Computed values

[r2SCAN+rVV10] Zn2SnO4 (P4122): calculated bandgap = 2.00 eV
[DD-r2SCANH with spin-orbit coupling] Li11CuMo6O24 (P1): calculated bandgap = 5.28 eV
[r2SCAN+rVV10] ordered In₀.₅Ga₀.₅As (#216): calculated bandgap = 0.12 eV [lab value: In0.5Ga0.5As (alloy, F-43m): band gap 0.81 eV]
[G0W0 with spin-orbit coupling] BiSc₂SbO₆ (#146): calculated bandgap = 4.68 eV
[r2SCAN meta-GGA] Mg2Ir5AlB2 (P4/mbm): calculated bandgap = 0.00 eV
[r2SCAN+rVV10] PaTaO₄F₂ (#62): calculated bandgap = 3.87 eV
[HSE06 hybrid DFT] H₂SiCO (#189): calculated bandgap = 5.72 eV
[HSE06 hybrid DFT] K2Au2TiTe4 (C222): calculated bandgap = 1.27 eV
[r2SCAN+U] FeInV2O8 (Pnnm): calculated bandgap = 2.39 eV
[HSE06 hybrid DFT] Ti₇Sn₃O₂₀ (titanium tin oxide) (#65): calculated bandgap = 3.35 eV
[r2SCAN meta-GGA] Rb₂Ba₂₂Si₈O₃₉ (#83): calculated bandgap = 2.28 eV
[r2SCAN meta-GGA] Sc₄V₇C₉ (scandium vanadium carbide) (#8): calculated bandgap = 0.00 eV